Calculated properties

RPBE run on individual cobalt atom adsorbed on TiN(111) with a full oxygen adlayer continuing the nitrogen sublattice, unreacted with the surface (remark: the same calculation in r2SCAN+rVV10 missed its lab check; an idealized termination) finished: binding energy against the free atom (positive if bound) = 2.07 eV
optB88-vdW//rev-vdW-DF2 run on cyclo[C(CH2CH3)(O)CHCCHCHCH]* → CH3CH2C(O)CHCCHCHCH* on Ru(0001) (remark: the same calculation in rev-vdW-DF2 missed its lab check) finished: activation barrier from the adsorbed reactant = 0.96 eV
HISS run on an O vacancy in amorphous InGaZnO4 (cooled at 270 K/ps), 168-atom sample no. 7, Fermi level at the conduction band minimum, against ½O2 (remark: a learned potential made the glass; not checked against measurements) finished: formation energy at the most stable site (charge 0) = 2.87 eV
transition-state theory on r2SCAN+rVV10 run on amorphous SiO2 with 4.1 OH per 100 Å² of surface, reaction O-H* + Ru(tmm)(CO)3 → O-Ru(CO)3(tmm·H)* (Ru(tmm)(CO)3 = tricarbonyl(trimethylenemethane)ruthenium) at a full inhibitor layer of butyl(dimethylamino)dimethylsilane (bound by SiMe2(nBu)(NMe2) + H* → SiC6H15* + C2H7N; 2.1 per nm²), 1.45 nm² cell, gas at 10 Pa (remark: not checked against measurements; from a constrained structure, not a true saddle; one patch of a glass that a learned potential made; the slab has a lower form; with estimated vibrations) finished: Arrhenius activation energy of the reaction from the adsorbed state (250 °C) = 1.42 eV, log10 of the prefactor of the reaction from the adsorbed state in s⁻¹ (250 °C) = 11.9, log10 of the rate constant of the reaction from the adsorbed state in s⁻¹ (250 °C) = -1.8, log10 of the reverse rate constant in s⁻¹ (250 °C) = 4.7, log10 of the forward rate per site in s⁻¹, ignoring the reverse reaction (250 °C) = -12.2
rev-vdW-DF2 run on adsorbed cyclo-C(CH3)(O)CHCHCHCH on the (211) surface of rhodium finished: net Bader charge on the adsorbate = -0.55 e, work function change on adsorption (one adsorbate per 1.07 nm²) = -0.68 eV, highest harmonic wavenumber of the adsorbate = 3063 cm-1
r2SCAN+rVV10 run on antipolar orthorhombic (Pbca) HfO2, clamped to the polar phase's (001) plane at -3% biaxial strain, in its own lowest orientation finished: volume per cation site = 32.49 Å³, mean in-plane stress (positive if tensile) = -3.7 GPa
transition-state theory on r2SCAN+rVV10 run on bare Cu(111), reaction HfCpCl3 → Hf(C5H5)Cl2* + Cl* (HfCpCl3 = trichloro(cyclopentadienyl)hafnium) at a full inhibitor layer of acetylacetone (enol) (bound by Hacac → C5H7O2* + ½ H2; 2.7 per nm²), 1.48 nm² cell, gas at 10 Pa (remark: not checked against measurements; a higher saddle may lie on the way; the inhibitors move aside, over an unknown barrier; with estimated vibrations) finished: log10 of the prefactor of the reaction from the adsorbed state in s⁻¹ (250 °C) = 13.1, log10 of the rate constant of the reaction from the adsorbed state in s⁻¹ (250 °C) = 3.4
DD-PBE0 on HSE06 geometries run on c-silicon, interstitial Ti atom, charge +1, spin 3/2, about Td symmetry, nucleus: Si with 4 Si at 2.36 Å, 8.06 Å from the atom with the most spin, mean of 24 alike finished: net spin on the atom (in its Voronoi cell) = 0.003 electrons
r2SCAN+rVV10//rev-vdW-DF2 run on AlH3Br* → AlH2Br* + H* on Mo(110) (remark: the same calculation in rev-vdW-DF2 missed its lab check; a bond is so stretched that an adsorbate may be little more than its pieces) finished: activation barrier from the adsorbed reactant = 0.08 eV